Calculated properties

Task: estimate the DFT-PBEsol result for a rock-salt tantalum carbide(110) slab (Fm$\bar{3}$m) (6.3 Å film).
Answer: WF 4.27 eV
When TaC (Fm-3m) is measured, the work function is 3.93 eV (298 K).

Q: What does DFT-PBE give for a hcp scandium(0001) slab (P6$_{3}$/mmc) (5.2 Å film)?
A: The electronic density of states near the Fermi level (within about 0.2 eV) is 2.997 states/eV per atom.

Task: estimate the HSE06@PBE result for a CdZnSSe(11$\bar{2}$0) slab (R3m) (12.0 Å film).
Answer: CBM depth below vacuum 3.90 eV

Q: What does DFT-PBEsol give for a neutral Ru-on-Sb antisite (RuSb) in Ru$_{3}$Sb (Pm$\bar{3}$m) (32-atom cell)?
A: The electronic density of states near the Fermi level (within about 0.4 eV) is 1.344 states/eV per atom.

Task: estimate the DFT-PBEsol result for Ga$_{3}$Al$_{2}$PSb$_{3}$As (Cm).
Answer: CBM effective mass 0.06 m₀

Task: estimate the PET-MAD-S 1.6+D3(BJ) (machine-learned potential) result for the (10$\bar{1}$0) facet of GaN (gallium nitride) (8.4 Å film).
Answer: γ$_{surf}$ 2.07 J m⁻²

Task: estimate the SCAN result for an isolated sheet of Hf$_{2}$ZrS$_{6}$ (C2/m) (1 layer).
Answer: CBM depth below vacuum 5.23 eV

Q: What does r2SCAN0+D4 give for an InGa$_{2}$Al$_{2}$Sb$_{5}$(11$\bar{2}$0) slab (R3m) (6.6 Å film) (remark: doubtful: the step to a band edge, which was taken from another method's bands, may not hold here)?
A: The CBM depth below vacuum is 4.32 eV.